3-atom gold cluster adsorbed on the α-cristobalite SiO₂(101) surface bearing 2.4 trimethylsiloxy and 2.4 OH groups per nm², unreacted with the surface / r2SCAN+rVV10 (remark: this method missed its lab check; may include a change of the surface itself; an atom lies within the surface; the two forms lie at unlike depths, so it's no preference of shape; the flat form isn't level) / energy of the heaped or upright form relative to the flat-lying form -0.18 eV
cubic Mo₃Si (space group Pm3̄n), Cr₃Si-type, (001)[010] shear, other stress components relaxed / GGA-PBEsol (remark: not checked against measurements; in r2SCAN an instability sets in before the peak) / engineering shear strain γ at the ideal shear strength 35 %
O vacancy with 2 added H atoms near the monoclinic HfO₂(001)/amorphous SiO₂ interface, located in the monoclinic-phase HfO₂, 5.9 Å off interface #1 / r2SCAN meta-GGA (remark: one site in one model; the passivant doesn't stay bonded at the defect; not checked against measurements) / binding energy (positive if bound) relative to 2 free H atoms (Fermi level at the VBM of monoclinic HfO2) 8.06 eV
amorphous phase of In-Ga-Zn-O with 3:2:1 cation stoichiometry, Ga atom (bonded to 4 O; to 5 O without the defect; 2.38 Å from the defect) at an O vacancy holding one H (charge +1; as H on metal; the missing O was bonded to 3 In and 1 Ga; nearest metals In at 2.1 Å, In at 2.3 Å, In at 2.3 Å, Ga at 2.4 Å and Ga at 3.7 Å) / HSE06 on r2SCAN geometries (remark: such values missed their lab check; a learned potential made the glass) / C_Q (e²qQ/h) of ⁷¹Ga 21.0 MHz
cubic ScAl (space group Pm3̄m), Sb atom occupying a Sc lattice site, Δμi ≤ 0 and vacancy E_f ≥ 0 as the only bounds on the rich limits, no limits from other compounds / RPBE on r2SCAN geometries (remark: not checked against measurements; may not be converged with the cell's size) / defect formation energy of dissolved Sb, Sc-rich chemical potentials, bulk Sb reference 1.77 eV / defect formation energy of dissolved Sb, Al-rich chemical potentials, bulk Sb reference 0.90 eV
Al on Hf's site near the interface of amorphous HfO2 on amorphous Al2O3, 2.2 Å into the amorphous HfO2 from interface 2, at a site bonded to 6 O / r2SCAN meta-GGA (remark: one site in one model; a metastable level in HSE06; involves a charge at which the stack's own anions bond to each other; not converged with the cell's size; the same calculation in HSE06 missed its lab check) / (+1/0) charge transition level above the VBM of amorphous HfO₂ 0.72 eV
amorphous In-Ga-Zn oxide (In:Ga:Zn = 10:1:1), O atom (bonded to 4 In at 2.12 to 2.31 Å), defect-free, quenched sample 5 / HSE06 on r2SCAN geometries (remark: such values missed their lab check; a learned potential made the glass) / nuclear quadrupole coupling constant C_Q of ¹⁷O 2.55 MHz
Si–Ge oxidation reaction between ClO⁻ and the SiH₂(OH)–GeH₃ molecular cluster model of SiGe in aqueous solution, concerted oxidation with 3 additional explicit waters, etchant concentration 1 mol L⁻¹ / r2SCAN-D4/SMD//B3LYP-D4 (remark: this method missed its lab check) / Gibbs free energy of association of the separated reactants into the reactant complex at 25 °C 11.3 kJ/mol / Gibbs energy of the transition state relative to the separated reactants (Si-O forms, Ge-O forms, Si-Ge breaks and O-Cl breaks, 25 °C) 31.4 kJ/mol / relative free energy of the product complex (PC) at 25 °C, with the sum of the isolated reactants set to zero -419.0 kJ/mol
hydroxylated m-ZrO₂(001) surface at a bridging OH coverage of 7.5 nm⁻², loss peak (mostly the O-H stretch of OH bonded to two Zr) in the infrared difference spectrum (after less before, reacting groups only, field normal to the surface, 20 cm-1 line width) of the step O-H* + HfCl4 → O-HfCl3* + HCl, cell area 1.1 nm² / r2SCAN+rVV10 (remark: not checked against measurements; the product may have lower forms) / loss of infrared intensity per cell, expressed as that of a single line of equal height 18 km/mol
dissociation of adsorbed N₂H₄ into NH₂NH* and H* on Ir(111) bearing 1.9 hexafluoroacetylacetonate per nm², 1.61 nm² cell, hfac: hexafluoroacetylacetonate / harmonic transition-state theory on r2SCAN+rVV10//rev-vdW-DF2 (remark: the same calculation in rev-vdW-DF2 missed its lab check on clean surfaces' barriers; the barrier may be too high, as the path starts above the reactants' lowest state) / base-10 logarithm of the forward reaction rate constant in s⁻¹ at 200 °C 1.0 / base-10 logarithm of the forward reaction rate constant in s⁻¹ at 300 °C 3.2 / base-10 logarithm of the forward reaction rate constant in s⁻¹ at 400 °C 4.7 / log10(k_rev/s⁻¹) at 300 °C, per site at unit coverages 3.2
amorphous InGaO_x (In/Ga = 1/2), O atom (bonded to 1 In and 2 Ga at 1.83 to 2.10 Å), pristine structure from quench run 8 / HSE06 on r2SCAN geometries (remark: such values missed their lab check; a learned potential made the glass) / nuclear quadrupole coupling constant C_Q of ¹⁷O 5.56 MHz
theta-Al₂O₃, O vacancy defect, 3-fold Al-coordinated O site, mean distance 1.83 Å, total magnetic moment 1 μB for q = +1 and 0 μB for q = 0, metastable configuration for q = 0 / HISS + one-dimensional multiphonon theory with HSE06 coupling (remark: one charge is never the lowest (negative U); such values missed their lab check badly, and real capture can be far faster) / direct nonradiative multiphonon hole capture cross section at T = 300 K, initial charge state 0 3.7e-22 cm²
substitutional nitrogen (N_O) near the interface in an amorphous Al₂O₃-on-InGaZn₄O₇ stack, both layers amorphous, 0.3 Å from interface 1 in a-Al₂O₃, coordinated by 1 Al, 1 Ga and 2 Zn / HISS (remark: one site in one model; not converged with the cell's size; the same calculation in HSE06 missed its lab check) / (+1/-1) charge transition level above the VBM of amorphous InGaZn₄O₇ 1.67 eV
aqueous [WO2(C2H4NO2)(OH)2]⁻, distorted octahedral, singlet, ligand bound by 1 O on N and 1 carbonyl O, protonated at amide N; ligand, in any protonation state: acetohydroxamate / B3LYP-D4/C-PCM with no outer waters / highest ν_harm 3803 1/cm
monoclinic HfO₂ (space group P2₁/c), N atom occupying an O lattice site next to a N atom occupying an O lattice site, 3-fold Hf-coordinated O site (mean distance 2.08 Å) and 3-fold Hf-coordinated O site (mean distance 2.08 Å), total magnetic moment 1 μB for q = +3 and 2 μB for q = +2, metastable configuration for q = +3 / HISS (remark: it has rearranged away from the named sites; the spin is unsure; such barriers missed their lab check, and real ones can be far lower) / classical thermal barrier for electron capture from the 1D configuration-coordinate model, starting charge state +3 1.45 eV / Marcus barrier height for electron trapping at the defect with charge +3 1.25 eV
first intermediate of water attack on the Si-N bond of Si(NH₂)₃-NH₂, a silicon nitride cluster model, in aqueous solution, 6 further explicit waters, in pure water, associative path; at this point: adduct / ωB97M-V/SMD//B3LYP-D4 / Wiberg bond index (WBI) for the Si-N bond to the departing group 0.75 / intrinsic atomic orbital partial charge on the central silicon atom 1.72 e / charge of the departing N atom in the intrinsic atomic orbital basis -1.00 e / bond order (Wiberg) of the new Si–O linkage 0.68
amorphous phase of In-Ga-Zn-O with 1:3:6 cation stoichiometry, O atom (bonded to 1 Ga and 2 Zn; 3.12 Å from the defect) at an O vacancy with one H 4.2 Å away (charge -1; as H on metal; the missing O was bonded to 1 Ga and 3 Zn; the metals nearest to the vacant site are Zn at 1.4 Å, Zn at 1.4 Å, Zn at 1.6 Å, Zn at 3.4 Å and Zn at 3.4 Å) / HSE06 on r2SCAN geometries (remark: such values missed their lab check; a learned potential made the glass; metals trap two of the electrons, and in HSE06 such forms are almost never as stable as charge +1) / nuclear quadrupole coupling constant C_Q of ¹⁷O 5.00 MHz
cubic SrTiO₃ (Pm-3m) with a 12.5% Nb fraction on the Ti sublattice (2.1×10²¹ cm⁻³), neutral dopants arranged periodically, fixed undoped r2SCAN cell, without spin-orbit interaction / LAK on r2SCAN geometries (remark: the same calculation in HSE06 missed its lab check; forms that distort the whole host were lower) / optical effective mass of the undoped host in the rigid-band approximation at the same electron concentration 0.818 m₀ / ħω_p (unscreened, undoped host in the RBA, equal electron density) 1.88 eV
clean GaAs(001)-c(4×4)β, reaction CCl4(g) → CCl3* + Cl* (dissociative adsorption) at the two atoms of one dimer (bare As and bare As), the dimer is the middle one of its block, 1.28 nm² cell / HSE06-D3(BJ)//r2SCAN+rVV10 (remark: not checked against measurements) / E_ads before reaction (negative = bound) -0.55 eV / energy of reaction, from isolated reactants to product -0.25 eV
amorphous Ga-Zn oxide (Ga:Zn = 2:1), Ga atom (bonded to 4 O at 1.83 to 1.88 Å), defect-free, quenched sample 4 / HSE06 on r2SCAN geometries (remark: such values missed their lab check; a learned potential made the glass) / C_Q (e²qQ/h) of ⁷¹Ga 6.3 MHz
vapor-phase conversion of Co(CH₂CHCH₂)(CO)₃ to Co(N(CH₃)₂)(CO)₃ by protonolysis with HN(CH₃)₂ (byproduct CH₃CHCH₂) / r2SCAN-D4//ωB97X-D3(BJ) (remark: the same calculation in ωB97M-V missed its lab check on transition metals' reaction enthalpies; a ground state's spin is unsure) / enthalpy of reaction at 298 K 84.4 kJ/mol
diamond cubic Si (space group Fd-3m), Bi on Si's site next to interstitial N, in its lowest form at each charge / DD-r2SCAN / lowest principal elastic dipole moment at charge +1 and EF = Ev (positive sign: defect expands the lattice) 6.1 eV / intermediate principal component of the defect elastic dipole in charge state +1, Fermi energy at the valence-band maximum, positive for a defect that expands the host 13.1 eV / P_max(q = +1, EF = E_VBM), largest eigenvalue of the elastic dipole tensor (positive = expansion) 22.1 eV
a-GeS₂, one Xe atom / r2SCAN+rVV10 (remark: not checked against measurements; a learned potential made the glass) / E_sol (most stable site, vs. free gas, < 0 if bound, median of 5 cells) -0.17 eV / ZPE-corrected solution energy at the most stable site (relative to the free gas, negative if bound, median of 5 cells) -0.16 eV
gas-phase dissociative ionization e⁻ + LaEt2(OH) → LaEt2 + OH⁺ + 2 e⁻ / CCSD(T)//ωB97X-D3(BJ) (remark: not checked against measurements) / thermochemical onset at 0 K 18.30 eV